| Formula | System | Method | Remark | c-axis lattice parameter [Å] | observed |
|---|---|---|---|---|---|
| t-Te | biaxially strained by +1% in the (0001) plane | PBE+D3(BJ) | doubtful: the k-mesh, or the interpolation on it, may be too coarse | 6.010 | unstrained Te (trigonal, P3121): a = 4.46, c = 5.95 Å |